First-principles data

Formula	Symmetry	Functional	Volume [Å³/atom]
RuTi4	P-1, no. 2	r2SCAN	16.1
Ni7Ta6	R-3m, no. 166	r2SCAN+rVV10	13.5
In6Ir4Ba	I-42m, no. 121	PET-MAD-S 1.6 (machine-learned potential)	22.6
Pt4Y2Sr3	C2/m, no. 12	PET-OMAD-S (machine-learned potential)	26.4